CuCo5 (space group Cmmm, orthorhombic), (100)-plane biaxial strain: +2.25%; PBEsol+DMFT; maximum dynamically screened moment of a d shell in the paramagnetic state 1.260 μB; largest instantaneous d-electron local moment 1.738 μB; ratio of the quasiparticle effective mass to the band mass 3.095
FeMg6Ge2 (space group P-62m); MACE-MPA-0 (machine-learned potential); Voigt–Reuss–Hill shear modulus 26.84 GPa; isotropic Young's modulus in the Voigt–Reuss–Hill (VRH) scheme 68.42 GPa; second-order elastic constant C11 92.39 GPa; second-order elastic constant C12 32.34 GPa; second-order elastic constant C13 36.46 GPa; second-order elastic constant C33 64.95 GPa
GdMgAsO (space group P4/nmm, tetragonal); HSE; magnetic moment 1.75 μ_B/atom
SrCaTi2N4 (space group P4mm, tetragonal); HSE12s; calculated direct band gap 2.167 eV
Nb5O2 (space group I4/mmm); r²SCAN+D3(BJ) (remark: without LO-TO splitting); ω_max(Γ) 446 cm⁻¹
NaLiSn2Cl6 (space group R3); vdW-DF2; calculated electronic band gap 3.25 eV
InHfZr2N4 (space group P2/m, monoclinic); HSE; volume 12.0 Å3/atom
BaNiPb2 (space group Cmcm, orthorhombic); DFT-LDA; D(E) averaged from about 0.2 eV below to about 0.2 eV above EF 0.648 states/eV per atom
Nb4Ru5Cu (space group C2/m); GGA-PBEsol; volume 15.0 Å3/atom
Nb6FePd (space group Pm-3, cubic); GGA-PBEsol; K0 209 GPa
C9H10As2 (space group P2_1, monoclinic); HSE06+D3; As-site bond distance averaged over the first neighbor shell 1.519 Å
L12 PdCu3 (space group Pm-3m, cubic), +0.75% [110] uniaxial strain; r²SCAN+rVV10 (remark: doubtful: the k-mesh, or the interpolation on it, may be too coarse); D(E) averaged from about 0.2 eV below to about 0.2 eV above EF 0.363 states/eV per atom; mean Fermi speed 7.257 10⁵ m/s